Simulation summary

r2SCAN-D4/SMD//B3LYP-D4 predicts that the aqueous cleavage of the Zn-O bond of Zn(OH)(H2O)2-OZn(OH)(H2O)2 (a cluster model of an oxide of In, Ga, Zn or Sn, such as IGZO or ITO) by HF2⁻ with NH4⁺ (3 further explicit waters, etchant at 1 mol/L, its parts already together, a path on which the metal first binds the new group) (remark: this method missed its lab check; the change with temperature is unreliable; the metal has fewer neighbors than in many solids, so may react far more easily than its film; the metal may hold too few waters; ωB97M-V's barriers on metals are below measured ones; forms with a further bridge, which can be much lower, were left out) has a log10 k (Eyring, per bond, k in s⁻¹, 80 °C, 1 M preassociated etchant) of 7.5. HISS gives aluminum-site mercury in wurtzite aluminum nitride (net spin 1 μB at charge 0 and 0 μB at charge -1) (remark: such values missed their lab check) a PL band width W(0 K) for electron capture by the 0 state of 0.45 eV and a FWHM at 0 K of the luminescence from hole capture by a centre of charge -1 of 0.43 eV. transition-state theory on rev-vdW-DF2//r2SCAN+rVV10 gives MoO2Cl2 adsorbed on a full inhibitor layer of aniline (bound by aniline + OH* → C6H6N* + H2O; 2.7 per nm²) on amorphous MoO3 with 4.1 OH per nm² (a model of molybdenum's native oxide) (1.46 nm² cell) (remark: not checked against measurements; one patch of a glass that a learned potential made; with estimated vibrations) a log10 k_des (k_des in s⁻¹) for desorption of the intact molecule at 250 °C of 12.5. B2GP-PLYP-D3(BJ)//ωB97X-D3(BJ) predicts that the gas-phase dissociative ionization e⁻ + InH2Ph → InHPh + H⁺ + 2 e⁻ (remark: not checked against measurements) has a thermochemical reaction threshold ΔE(0 K) of 16.54 eV. optB88-vdW//rev-vdW-DF2 gives the reaction C2H2* → 2 CH* on Ni/Si-terminated NiSi(010) (axes b < a < c) (remark: not checked against measurements) a ΔEr (each adsorbed species calculated separately) of -0.01 eV. PBEsol on rescaled r2SCAN geometries (VASP) gives Ti substituting for Ge at an intrinsic stacking fault (ISF) on (111) in cubic germanium (Ge) [Fd-3m] (charge 0, relative to its site in the bulk) (remark: not checked against measurements) a relative energy of the site with local hexagonal stacking at a distance of 0.4 Å from the middle of the fault of -0.201 eV and a relative energy of the site with local hexagonal stacking at a distance of 2.9 Å from the middle of the fault of -0.150 eV. r²SCAN gives an O atom (bonded to 1 In and 2 Ga; to 1 In, 2 Ga and 1 Zn without the defect; 2.75 Å from the defect) at an O vacancy holding two H (charge 0; as two H on metals; the missing O was bonded to 1 In, 1 Ga and 1 Zn; nearest metals Ga at 1.9 Å, Zn at 2.3 Å, In at 2.5 Å, Ga at 2.8 Å and Ga at 3.1 Å) in amorphous InGaZnO4 (remark: such values missed their lab check; a learned potential made the glass; includes a lasting rearrangement of the glass) a ¹⁷O quadrupolar coupling constant C_Q of 3.40 MHz and a η (EFG) of 0.69. RPBE ΔSCF on r2SCAN+rVV10 geometries predicts that a C atom (bonded to 3 H and N; one of 2 alike) of intact adsorbed HNMe2 on (0001) face of ruthenium with 25% of its hcp hollows filled by oxygen in a 2×2 superstructure (coverage 0.99 per nm²) (remark: its lab check passed, but had no case like this) has a binding energy of the C 1s photoemission line (zero at the Fermi level, calibrated using one measured line) of 285.47 eV. LAK on r2SCAN geometries gives an O atom (bonded to 1 In and 3 Zn; 3.56 Å from the defect) at interstitial H (charge -1; as a hydroxyl; nearest metals Zn at 2.3 Å, In at 2.6 Å, In at 2.7 Å, In at 3.0 Å and In at 3.0 Å) in a-In–Ga–Zn–O with cation ratio In:Ga:Zn = 2:1:1 (remark: such values missed their lab check; a learned potential made the glass; it may ionize in a larger cell; metals trap two of the electrons, and in HSE06 such forms are almost never as stable as charge +1) a ¹⁷O quadrupolar coupling constant C_Q of 3.18 MHz. r2SCAN+rVV10 predicts that the reaction [C6H5N]H* + MoO2Cl2 → [C6H5N]MoO2Cl* + HCl at a full inhibitor layer of aniline (bound by aniline → C6H6N* + ½ H2; 2.6 per nm²) on clean Mo(110) (1.54 nm² cell) has an interatomic distance between the reacting hydrogen and chlorine atoms at the transition state of 1.43 angstrom, an interatomic distance between the reacting molybdenum and nitrogen atoms at the transition state of 1.98 angstrom, an interatomic distance between the reacting nitrogen and hydrogen atoms at the transition state of 1.59 angstrom and an interatomic distance between the reacting molybdenum and chlorine atoms at the transition state of 3.19 angstrom. LDA on r2SCAN geometries gives the (111) ISF in cubic zinc selenide (ZnSe) [F-43m] (under 3% tensile strain along the plane's normal, counting the work against that constant stress) a potential energy offset for electrons across the fault, cation-face side minus anion-face side of 0.000 eV. r2SCAN+rVV10 predicts that Ti-substituted ZrO2 with the tetragonal P42/nmc structure and an Ti cation fraction of 12.5% (clamped to the polar phase's (111) plane at +2% biaxial strain, in its own lowest orientation, one quasi-random Zr28Ti4O64 cell) (remark: this method missed its lab check; the tetragonal cell is distorted, and is tetragonal only on average; functionals disagree widely) has a ⟨ε^S⟩, static relative permittivity of 69.2, a static εzz at fixed strain, z along the film normal and the fourfold axis at about 55° to z of 34.2, a smallest principal component of the clamped static dielectric tensor of 18.8, a middle principal static relative permittivity at fixed strain of 43.0 and a highest principal component of the static clamped-strain permittivity of 145.8. B3LYP-D4/C-PCM gives the intermediate in the aqueous cleavage of the Si-O bond of Si(OH)3-OAl(OH)2(H2O) (a cluster model of a silicate of Al) by OH⁻ (3 further explicit waters, etchant at 1 mol/L, associative path; at this point: adduct) a Si–O(leaving group) distance of 1.944 angstrom. rev-vdW-DF2 gives Ir(EtCp)(cod) adsorbed on Al/Ir-terminated IrAl(110) (cod: 1,5-cyclooctadiene) a ZPE change on adsorption of -0.05 eV, a net QTAIM charge on the adsorbate of 0.02 e, a work function change upon adsorption at one adsorbate per 1.79 nm² of -0.70 eV and a highest harmonic wavenumber of the adsorbate of 3152 1/cm. DD-r2SCAN predicts that an interstitial platinum atom in beta-silicon nitride (net spin 1 μB at charge +1 and 0 μB at charge 0) (remark: such values missed their lab check) has a vertical emission energy for radiative electron capture at charge state +1 of 3.02 eV, a vertical defect-to-conduction-band transition energy, initial charge 0 of 5.58 eV, a vertical optical emission energy, defect to valence band, charge 0 before capture of 1.37 eV and a vertical photoionisation energy for hole release from charge state +1 of 3.93 eV. PBE0-D3(BJ) gives the gas-phase reaction Ca(Me-amd)2 + H2O → Ca(OH)(Me-amd) + HMe-amd (Me-amd: N,N'-dimethylacetamidinato) (remark: not checked against measurements; the saddle lies below the separated products; the reactants first form a complex; the barrier from the reactants' complex may be much higher) a ΔH‡ (298 K), one step, relative to separated reactants of -69.4 kJ mol⁻¹ and a S(TS) − ΣS(separated reactants) at 298 K and 1 bar, one step of -147 J/(mol K). LAK on r2SCAN geometries gives an O atom (bonded to 2 In and 1 Ga; to 2 In, 1 Ga and 1 Zn without the defect; 3.74 Å from the defect) at interstitial H (charge +1; as a hydroxyl; nearest metals Ga at 2.3 Å, Ga at 2.4 Å, Ga at 2.6 Å, Zn at 2.7 Å and In at 2.7 Å) in amorphous In-Ga-Zn oxide (In:Ga:Zn = 2:2:1) (remark: such values missed their lab check; a learned potential made the glass; the sign means little, as η is near 1) a ¹⁷O quadrupolar coupling constant C_Q of -4.05 MHz. PBEsol on r2SCAN+rVV10 geometries predicts that a shorted capacitor of polar (Pca21) Hf0.5Zr0.5O2 (001) between CoAl(110) electrodes (8 cation planes thick, ordered alloy, CsCl-type CoAl strained to fit the film, abrupt single-domain model, polarization counted from cubic fluorite) (remark: not checked against measurements; the electrode is strained by up to 6.9%; sensitive to spin) has an internal electric field along the film normal (positive along the polarization) of 4.2 MV/cm. r²SCAN predicts that a hydrogen–vacancy defect pair (H_i–V_Si) in quartz (silica) [P3_221] (charge -1, C1 symmetry, local vibrational mode: the highest of 3, mainly a stretch of O-H) (remark: may depend on the cell's size and k-points; rough, as the stretch pulls hard on its neighbours) has a deuterium isotopic shift Δν in the harmonic approximation (D substituted for the defect H) of -504.6 1/cm, a ν(H)/ν(D) (harmonic, H → D at the defect) of 1.316 and a Δω_harm (¹⁶O → ¹⁸O at an O site 1.06 Å from the defect H) of -12.7 1/cm. ωB97X-D3(BJ) gives gaseous SiH2(NMe3)⁺ (doublet, cation of: dihydrido(trimethylamine)silicon) a Hirshfeld charge on Si of 0.41 e, a partial charge (Hirshfeld) per terminal H on the central Si of -0.03 e, a Hirshfeld charge on the trimethylamine ligand of 0.64 e, a Hirshfeld spin population on the Si atom of 0.79, a Hirshfeld spin population ρ_spin of each single-atom H substituent on the central Si of 0.05 and a Hirshfeld spin population on the trimethylamine ligand of 0.1. r²SCAN predicts that non-polar orthorhombic (Pbcn) Hf0.5Zr0.5O2 with La on 6.25% of the cation sites and F on 3.12% of the anion sites (stress-free, one quasi-random Hf15Zr15La2O62F2 cell) (remark: not checked against measurements) has a shortest lattice parameter of the pseudocubic cell of 5.012 angstrom, a second-longest pseudocubic lattice parameter of 5.248 angstrom and a maximum pseudocubic lattice parameter of 5.747 angstrom. ωB97X-D3(BJ) gives gaseous TaF5(thf)⁻ (doublet, anion of: pentafluoro(tetrahydrofuran)tantalum) a highest Hirshfeld spin population among the fluorine atoms of 0.06 and a Hirshfeld spin population on the tetrahydrofuran ligand of 0.04. r2SCAN+rVV10 with HSE06 band edges predicts that indium-site zirconium in zinc-blende indium arsenide (with the pure elements as reservoirs) (remark: not checked against measurements) has a midgap formation energy of -0.62 eV and a q minimizing the formation energy E_f(q) at EF = Eg/2 above the VBM of 1 e. r2SCAN+rVV10 gives a free-standing (-101) film of 8 cation layers cut from monoclinic (P21/c) ZrO2 (with 1 NH3 taken up on each face per 35 Å² cell) (remark: not checked against measurements; sensitive to the arrangement of H; the k-mesh can miss a band edge) an ionisation energy I (mean of top and bottom faces) of 5.58 eV, a χ (mean of both faces) of 1.50 eV and a theoretical band-gap energy (counting any surface states) of 4.08 eV.